{"compound": "a-InGaZnO (In:Ga:Zn = 4:2:3)", "system": "O atom (bonded to 3 In and 1 Zn; 2.56 Å from the defect) at an O vacancy with one H 3.5 Å away (charge -1; as H on metal; the missing O was bonded to 3 In and 1 Zn; the metals nearest to the vacant site are In at 1.9 Å, In at 2.2 Å, In at 2.2 Å, In at 2.4 Å and Zn at 2.9 Å)", "method": "HSE06 on r2SCAN geometries", "remark": "such values missed their lab check; a learned potential made the glass; it may ionize in a larger cell; metals trap two of the electrons, and in HSE06 such forms are almost never as stable as charge +1; the sign means little, as η is near 1", "¹⁷O QCC (C_Q) [MHz]": -3.41}
{"compound": "BeSe", "space_group": "F-43m", "system": "under (111)[1-10] shear, all other stress components relaxed", "method": "HSE06 on r2SCAN geometries", "remark": "on a coarse k-mesh that may miss the band edges", "E_g at the highest stress reached with r2SCAN [eV]": 1.51}
{"compound": "AlN", "system": "Si_Al-Y_Al complex, defect charge 0, C1 point symmetry", "method": "HSE06 at r2SCAN's lattice", "average Si–N bond length over 3 bonds to the defect Si [Å]": 1.793}
{"compound": "the reaction MoOBr* → MoO* + Br* on Si-terminated Mo5Si3(110)", "method": "RPBE//rev-vdW-DF2", "remark": "this method puts whole depositions too far uphill", "ΔE_r (each adsorbed species calculated separately) [eV]": -0.16}
{"compound": "first transition state in the aqueous cleavage of the Si-H bond of Si(SiH3)3-H (a cluster model of silicon) by HF", "system": "2 further explicit waters, etchant at 1 mol/L, associative path; at this point: Si-F forms and 2 H transfers", "method": "B3LYP-D4/C-PCM", "r(Si–H_leaving) [Å]": 1.501, "imaginary-mode frequency ν_i (magnitude) [1/cm]": 82, "d(Si–F) of the forming bond [Å]": 1.797, "entering group–reaction centre–leaving group angle [°]": 88}
{"compound": "zircon-type O4SiZr", "system": "La_Zr-V_O complex, charge +2, spin 1/2, about C1 symmetry, nucleus: O with 1 Si at 1.60 Å, 1 Zr at 2.15 Å and 1 La at 2.44 Å, 2.43 Å from the atom with the most spin", "method": "DD-PBE0 on HSE06 geometries", "remark": "the defect's images may have set the spin's place", "a_iso(¹⁷O) [MHz]": -5.35, "uniaxial hyperfine constant b of the oxygen-17 nucleus (A∥ = a + 2b) [MHz]": -15.6, "nuclear quadrupole coupling constant of ¹⁷O [MHz]": 3.50, "spin-up minus spin-down electron count in the atom's Voronoi cell [electrons]": 0.085}
{"compound": "breaking of the Al-O bond in a cluster model of Al2O3, AlF2(H2O)-OAl(OH)2(H2O), on reaction with H3PO4 in the aqueous phase", "system": "3 additional explicit water molecules, 1 M etchant, pathway in which the metal first binds the incoming group", "method": "ωB97M-V/SMD//B3LYP-D4", "remark": "this method missed its lab check; includes the metal's uptake of water; the metal may hold too few waters; forms with a further bridge, which can be much lower, were left out", "Gibbs free energy of the reactant complex relative to the separated reactants at 25 °C [kJ/mol]": -45.2, "Gibbs free energy of the first transition state (Al-O bond formation) relative to the separated reactants at 25 °C [kJ/mol]": -24.3, "relative Gibbs energy ΔG of the intermediate (bond uncleaved, incoming non-water group bound to the metal, 25 °C, separated reactants as zero) [kJ/mol]": -57.9, "Gibbs free energy of TS2 (Al–O bond cleavage) relative to the separated reactants at 25 °C [kJ/mol]": -23.2, "ΔG_PC relative to isolated reactants (T = 25 °C) [kJ/mol]": -51.6}
{"compound": "m-HfO2", "system": "S_O-H_i complex, 3-coordinate O site, mean O–Hf bond length 2.08 Å, spin-only moments 1 μB (charge 0) and 0 μB (charge -1)", "method": "DFT-HSE06", "remark": "one charge is never the lowest (negative U); such energies were too low in their lab check", "vertical photoluminescence energy for electron capture at charge 0 [eV]": 1.01, "vertical optical transition energy for electron ionization at q = -1 [eV]": 4.44}